Simulation summary

- one Si atom on free-standing monolayer 1H-WS<sub>2</sub> lacking two S atoms, one from each face and as near each other as possible, at the penetration transition state: r2SCAN+rVV10 (remark: bonds of the sheet break open) highest harmonic normal-mode frequency of the guest with all host atoms fixed 525 cm⁻¹, frozen-sheet ν̃_harm of the 2nd highest guest mode 524 cm⁻¹, guest-only harmonic frequency, 3rd highest mode (sheet fixed, imaginary shown negative) -333 cm⁻¹
- one O atom on free-standing monolayer 1H-MoS<sub>2</sub> lacking two S atoms, one from each face and as near each other as possible, at the penetration transition state: r2SCAN+rVV10 (remark: bonds of the sheet break open) highest harmonic normal-mode frequency of the guest with all host atoms fixed 572 cm⁻¹, frozen-sheet ν̃_harm of the 2nd highest guest mode 569 cm⁻¹, guest-only harmonic frequency, 3rd highest mode (sheet fixed, imaginary shown negative) -254 cm⁻¹
- one O atom on free-standing monolayer h-BN with a four-atom hole (one N and its three neighbours) whose 6 rim atoms are replaced by O, at its landing spot on the sheet: r2SCAN+rVV10 highest harmonic normal-mode frequency of the guest with all host atoms fixed 758 cm⁻¹, frozen-sheet ν̃_harm of the 2nd highest guest mode 677 cm⁻¹, guest harmonic frequency ω (mode 3 in descending order, sheet held stationary) 406 cm⁻¹